First-principles data

## amorphous Al67Hf18Si15 oxide
r²SCAN with HSE06's shift results
remark: a learned potential made the glass
calculated Tauc band gap: 5.99 eV
index of refraction (n) for 633 nm light: 1.739

## amorphous Y₂O₃-doped HfO₂ (16.3 mol% Y₂O₃)
r²SCAN with HSE06's shift results
remark: a learned potential made the glass
calculated Tauc band gap: 5.46 eV
index of refraction (n) for 633 nm light: 2.065

## amorphous Y55Hf20Zr20Si5 oxide
r²SCAN with HSE06's shift results
remark: a learned potential made the glass
calculated Tauc band gap: 5.43 eV
index of refraction (n) for 633 nm light: 2.040

## amorphous Al₂O₃-HfO₂-Ta₂O₅ (25.4 mol% Al₂O₃ and 23.9 mol% Ta₂O₅, balance HfO₂)
r²SCAN with HSE06's shift results
remark: a learned potential made the glass
calculated Tauc band gap: 4.92 eV
index of refraction (n) for 633 nm light: 1.965

## amorphous ZrO₂-TiO₂-Ta₂O₅ (39.5 mol% TiO₂ and 13 mol% Ta₂O₅, balance ZrO₂)
r²SCAN with HSE06's shift results
remark: a learned potential made the glass
calculated Tauc band gap: 4.25 eV
index of refraction (n) for 633 nm light: 2.232

## amorphous Ti60Bi40 oxide
r²SCAN with HSE06's shift results
remark: a learned potential made the glass
calculated Tauc band gap: 3.75 eV
index of refraction (n) for 633 nm light: 2.407

## amorphous HfO₂-Al₂O₃-SiO₂-ZrO₂ (12.4 mol% Al₂O₃, 9 mol% SiO₂ and 9 mol% ZrO₂, balance HfO₂)
r²SCAN with HSE06's shift results
remark: a learned potential made the glass
calculated Tauc band gap: 5.58 eV
index of refraction (n) for 633 nm light: 1.979

## amorphous Zr₀.₅₇Mg₀.₂₉La₀.₁₄OxNy (N/(N+O) = 0.5)
r²SCAN with HSE06's shift results
remark: a learned potential made the glass
calculated Tauc band gap: 3.05 eV
index of refraction (n) for 633 nm light: 2.432

## amorphous Si₀.₇₂Al₀.₂₈OxNy (N/(N+O) = 0.23)
r²SCAN with HSE06's shift results
remark: a learned potential made the glass
calculated Tauc band gap: 6.15 eV
index of refraction (n) for 633 nm light: 1.655

## amorphous PbO-TiO₂-La₂O₃-WO₃ (28 mol% TiO₂, 10.8 mol% WO₃ and 7.5 mol% La₂O₃, balance PbO)
r²SCAN with HSE06's shift results
remark: a learned potential made the glass
calculated Tauc band gap: 3.63 eV
index of refraction (n) for 633 nm light: 2.246

## amorphous Al₂O₃-HfO₂-Y₂O₃ (28.6 mol% Al₂O₃ and 21.8 mol% Y₂O₃, balance HfO₂)
r²SCAN with HSE06's shift results
remark: a learned potential made the glass
calculated Tauc band gap: 5.80 eV
index of refraction (n) for 633 nm light: 1.911

## amorphous Ge₈Sb₃₈Te₅₄
r²SCAN with HSE06's shift results
remark: a learned potential made the glass; this method failed a lab check: Tauc gap, between like materials
calculated Tauc band gap: 0.483 eV

## amorphous SiO₂-Na₂O-B₂O₃ (19 mol% Na₂O and 17 mol% B₂O₃, balance SiO₂)
r²SCAN with HSE06's shift results
remark: a learned potential made the glass
calculated Tauc band gap: 6.58 eV
index of refraction (n) for 633 nm light: 1.478

## amorphous Ge₃₉Sb₆Si₁₁Te₄₄
r²SCAN with HSE06's shift results
remark: a learned potential made the glass; this method failed a lab check: Tauc gap, between like materials
calculated Tauc band gap: 0.495 eV

## amorphous Al₂O₃-HfO₂-TiO₂ (37.9 mol% Al₂O₃ and 23.4 mol% TiO₂, balance HfO₂)
r²SCAN with HSE06's shift results
remark: a learned potential made the glass
calculated Tauc band gap: 4.38 eV
index of refraction (n) for 633 nm light: 1.953

## amorphous La49Zr31Y11Si9 oxide
r²SCAN with HSE06's shift results
remark: a learned potential made the glass
calculated Tauc band gap: 5.32 eV
index of refraction (n) for 633 nm light: 2.044

## amorphous Zr52Ta48 oxide
r²SCAN with HSE06's shift results
remark: a learned potential made the glass
calculated Tauc band gap: 4.87 eV
index of refraction (n) for 633 nm light: 2.167

## amorphous S₃₇Sb₄₀Se₂₃
r²SCAN with HSE06's shift results
remark: a learned potential made the glass; this method failed a lab check: Tauc gap, between like materials
calculated Tauc band gap: 1.64 eV

## amorphous Ba40Al35Si25 oxide
r²SCAN with HSE06's shift results
remark: a learned potential made the glass
calculated Tauc band gap: 5.58 eV
index of refraction (n) for 633 nm light: 1.676

## amorphous As₀.₄Te₀.₂Se₀.₄
r²SCAN with HSE06's shift results
remark: a learned potential made the glass; this method failed a lab check: Tauc gap, between like materials
calculated Tauc band gap: 1.12 eV

## amorphous Ge₄₂Sb₁₄Te₄₄
r²SCAN with HSE06's shift results
remark: a learned potential made the glass; this method failed a lab check: Tauc gap, between like materials
calculated Tauc band gap: 0.462 eV

## amorphous As₁₇P₈Se₇₅
r²SCAN with HSE06's shift results
remark: a learned potential made the glass; this method failed a lab check: Tauc gap, between like materials
calculated Tauc band gap: 1.49 eV

## amorphous Al₂O₃-TiO₂-HfO₂ (33.8 mol% HfO₂ and 29.9 mol% Al₂O₃, balance TiO₂)
r²SCAN with HSE06's shift results
remark: a learned potential made the glass
calculated Tauc band gap: 4.29 eV
index of refraction (n) for 633 nm light: 2.006

## amorphous Zr₀.₈₉Al₀.₁₁O₁.₉₄₅
r²SCAN with HSE06's shift results
remark: a learned potential made the glass
calculated Tauc band gap: 5.14 eV
index of refraction (n) for 633 nm light: 2.140